Computed values

Q: What does PW6B95-D3(BJ)//ωB97X-D3(BJ) give for the pre-reaction complex of the gas-phase ligand exchange AlF3 + AlH(CH3)2 → AlHF2 + Al(CH3)2F (singlet state) (remark: not checked against measurements)?
A: The ΔH_298 with respect to the isolated reactants is -160.5 kJ/mol.

Task: estimate the PW6B95-D3(BJ)//ωB97X-D3(BJ) result for the post-reaction complex for the gas-phase ligand metathesis TaF5 + SiH2I2 → TaF4I + SiH2FI (singlet state) (remark: not checked against measurements).
Answer: ΔH_298 with respect to the isolated reactants -39.0 kJ/mol

Q: What does PBE0-D3(BJ)//ωB97X-D3(BJ) give for a reaction intermediate of MoO2F2 + AlH(CH3)2 → MoH(O)2F + Al(CH3)2F (ligand exchange, gas phase) (singlet spin state, old bonds retained alongside the new) (remark: not checked against measurements)?
A: The ΔH_298 with respect to the isolated reactants is -138.4 kJ/mol.

Task: estimate the ωB97M-V//ωB97X-D3(BJ) result for the reactant complex (RC) for the abstraction InCl3(g) + SiH3(g) → InCl2(g) + SiH3Cl(g) (S = 1/2) (remark: not checked against measurements).
Answer: ΔH_298 with respect to the isolated reactants -42.5 kJ/mol

Q: What does r2SCAN-D4//ωB97X-D3(BJ) give for an intermediate of the gas-phase addition Ta((CH3)3CN)(N(CH3)2)3 + BH3 → TaH(BH2NC(CH3)3)(N(CH3)2)3 (singlet spin state, old bonds retained alongside the new) (remark: not checked against measurements)?
A: The ΔH_298 with respect to the isolated reactants is -179.3 kJ/mol.

Task: estimate the PW6B95-D3(BJ)//ωB97X-D3(BJ) result for the reactant complex of the gas-phase reaction Al(CH3CH(CH3)O)(CH3)2 + Si(OH)(OSiH3)3 → Al(CH3)2(OH) + Si(OSiH3)3(OCH(CH3)2) (singlet; second reactant: a molecular model of a lone silanol; surface modeled: silica) (remark: not checked against measurements).
Answer: ΔH_298 with respect to the isolated reactants -103.7 kJ/mol

Task: estimate the ωB97M-V//ωB97X-D3(BJ) result for the pre-reaction complex of the gas-phase ligand exchange Rh(CH2CHCH2)(CO)2 + AlCl3 → RhCl(CO)2 + Al(CH2CHCH2)Cl2 (singlet state) (remark: not checked against measurements).
Answer: ΔH_298 with respect to the isolated reactants -107.2 kJ/mol

Task: estimate the ωB97M-V//ωB97X-D3(BJ) result for an intermediate of the gas-phase ligand exchange Cu(iPr-amd) + BH3 → CuH + BH2N(C(CH3)(NCH(CH3)2))(CH(CH3)2) (singlet, with both the old and the new bonds; iPr-amd: N,N'-diisopropylacetamidinate) (remark: not checked against measurements).
Answer: ΔH_298 with respect to the isolated reactants -252.9 kJ/mol

Task: estimate the r2SCAN-D4//ωB97X-D3(BJ) result for the reactant complex of the gas-phase ligand exchange Rh(C2H4)2(acac) + BH3 → RhH(C2H4)2 + BH2OC(CH3)(CHC(CH3)(O)) (singlet; acac: acetylacetonate) (remark: not checked against measurements).
Answer: ΔH_298 with respect to the isolated reactants -74.8 kJ/mol

Task: estimate the PW6B95-D3(BJ)//ωB97X-D3(BJ) result for the reactant complex of the gas-phase abstraction Ir(EtCp)(cod) + CH3 → Ir(cyclo[C(CHCH3)CHCHCHCH])(cod) + CH4 (doublet; cod: 1,5-cyclooctadiene) (remark: not checked against measurements).
Answer: ΔH_298 with respect to the isolated reactants -4.2 kJ/mol

Task: estimate the ωB97M-V//ωB97X-D3(BJ) result for the pre-reaction complex of the gas-phase ligand exchange CrO2Cl2 + AlH3 → CrH(O)2Cl + AlH2Cl (singlet state) (remark: not checked against measurements).
Answer: ΔH_298 with respect to the isolated reactants -35.8 kJ/mol

Q: What does ωB97M-V//ωB97X-D3(BJ) give for the reactant complex of the gas-phase ligand exchange MoO2F2 + SiH3N(CH3)2 → MoO2(N(CH3)2)F + SiH3F (singlet) (remark: not checked against measurements)?
A: The ΔH_298 with respect to the isolated reactants is -85.1 kJ/mol.